tetragonal Hf4CoP (P4/mcc, #124) by r2SCAN (remark: metallic, and in good metals electrons carry most of the heat) → Pugh ratio (K/G) 2.58, longitudinal sound velocity vL 4.20 km/s, speed of sound (transverse waves) 2.12 km/s, average sound velocity 2.38 km/s, Debye temperature θD 271 K, minimum lattice thermal conductivity 0.69 W/mK
rhombohedral Rh3PtZn4 (R-3m, #166) by r2SCAN → nearest-neighbour Rh–Zn distance 2.57 angstrom, nearest-neighbour Pt–Zn distance 2.60 angstrom
monoclinic SrCa2TeO6 (P21/c, #14) by r2SCAN → elastic constant C44 55.1 GPa, elastic constant C55 63.3 GPa, elastic constant C66 58.0 GPa, elastic constant C15 -4.9 GPa, elastic constant C25 -11.8 GPa, elastic constant C35 19.1 GPa
monoclinic KPuO(AsO4) (C2/c, #15) by r2SCAN → plutonium site moment 3.46 μB
La2Ni3Zn (Fmmm) by r2SCAN → hyperbolic bandwidth 0.00 eV, average imaginary part of the interband relative permittivity (800–2500 nm) 36
tetragonal RuPdPt6 (P4/mmm, #123) by r2SCAN → magnetic moment per atom 0.00 Bohr magnetons per atom
rhombohedral Na3CoGa3O8 (R-3m, #166) by r2SCAN+U → magnetic polarization J 0.073 T
triclinic C18H16N2O4 (P-1, #2) by r2SCAN+rVV10 → VB1–VB2 splitting 0.03 eV